First-principles data

We ran DFT-LDA on PtPdAuBi [F-43m, No. 216] (remark: doubtful) and found that its density of states within about 0.4 eV of the Fermi level is 0.393 states/eV per atom.
We ran r2SCAN+D3(BJ) on Zr3SiS8 [P-3m1, No. 164] and found that its calculated band gap is 0.00 eV.
When NbW2Pt2Si6 [Cm, No. 8] is calculated with DFT-LDA (remark: doubtful: it includes the strain energy of another functional's geometry), the formation energy is -0.33 eV per atom.
When K2HOBr [P21/m, No. 11] is calculated with SG4, the volume is 23.0 Å³ per atom.
We ran DFT (r2SCAN) on Sr substituting for La in CaLaCo4Ge4 [P4/mmm, No. 123] (1 of 4 replaced) and found that its density of states within about 0.4 eV of the Fermi level is 0.586 states/eV per atom.
When the (10-10) facet of Y6PdBi2 [P-62m, No. 189] (slab thickness = 14.5 Å) is calculated with hybrid DFT (HSE06) (remark: doubtful: it includes the strain energy of another functional's geometry), the surface energy is 0.79 J/m².
When Zr2MoAu [P4/mmm, No. 123] is calculated with DFT (PBEsol), the elastic Debye temperature is 246.9 K.
When a two-dimensional (2D) nanosheet of CrSeI [P21/m, No. 11] (2 layers thick) is calculated with PBEsol+DMFT, the largest lasting moment of a d shell in the paramagnet is 3.298 μB and the largest instantaneous moment of a d shell is 3.496 μB.
When Hf3MnN [Cmcm, No. 63] is calculated with DFT (r2SCAN), the elastic Debye temperature is 321.5 K.
When Sr2Au3Zn4Sn [P-4m2, No. 115] is calculated with PET-OMat-S (machine-learned potential), the shear modulus (Hill average) is 16.27 GPa, the Young's modulus (Hill average) is 44.72 GPa, the elastic constant C11 is 75.37 GPa, the elastic constant C12 is 44.91 GPa, the elastic constant C13 is 51.48 GPa and the elastic constant C33 is 89.41 GPa.
When a two-dimensional (2D) nanosheet of ordered MoSe0.5Te1.5 [Pm, No. 6] (2 layers thick) is calculated with rVV10 (remark: doubtful), the work function is 4.57 eV.
When a neutral Ar interstitial in BaHf4S8 [R-3m, No. 166] (calculated in a cell of 26 atoms) is calculated with DFT (r2SCAN), the density of states within about 0.4 eV of the Fermi level is 0.321 states/eV per atom.
We ran DFT (r2SCAN) on a neutral La-on-Au antisite in La3Rh7Au2 [C2/m, No. 12] (pure-element reservoirs, 36-atom supercell) and found that its formation energy is -0.12 eV.
When Fr3Bi [Fm-3m, No. 225] is calculated with DFT (PBEsol), the formation energy is -0.29 eV per atom.
We ran DFT (PBEsol) on Y4CoCuS2 [Pm, No. 6] and found that its density of states within about 0.4 eV of the Fermi level is 0.655 states/eV per atom and its energy of mixing from Y2CuS and Y2CoS in the Cmcm structure is 12.12 meV/atom.
We ran SCAN+rVV10 on the (11-20) facet of ordered LiBa0.5Ca0.5P [P-3m1, No. 164] (slab thickness = 6.6 Å) and found that its calculated band gap is 1.14 eV.
When ordered Hf1.5Zr0.5Al [P-3m1, No. 164] is calculated with hybrid DFT (HSE06), the volume is 20.1 Å³ per atom.
When the (0001) surface of Ba3Sr3Ca [P63/m] (10.3 Å film) is calculated with hybrid DFT (HSE06) (remark: doubtful: it includes the strain energy of another functional's geometry), the surface energy is 0.33 J/m².
We ran r2SCAN+SOC on Pt substituting for Au (site 1 of 3) in Sr2MgAu4In3 [C222] (1 in 12) (remark: doubtful: it includes the strain energy of another functional's geometry) and found that its substitution energy is -0.28 eV.
We ran MS1 on the (11-20) surface of InSn3 [P-6m2] (9.9 Å film) (remark: doubtful: the k-mesh, or the interpolation on it, may be too coarse) and found that its density of states within about 0.2 eV of the Fermi level is 0.470 states/eV per atom.
When ordered Sn0.5Ge0.5In2Te4 [P2/m, No. 10] is calculated with HLE17, the density of states within about 0.4 eV of the Fermi level is 0.226 states/eV per atom.
We ran DFT (r2SCAN) on Hf2PdNi3Al2 [P-4m2, No. 115] and found that its density of states within about 0.4 eV of the Fermi level is 0.607 states/eV per atom.
We ran DFT (PBEsol) on a neutral Pb monovacancy (next to 1 As and 5 I) in Pb4AsI5 [P-1, No. 2] (pure-element reservoirs, 30-atom supercell) (remark: doubtful) and found that its formation energy is 1.97 eV.
When Ti2CPb [C2/m, No. 12] is calculated with HSE12s, the volume is 15.4 Å³ per atom.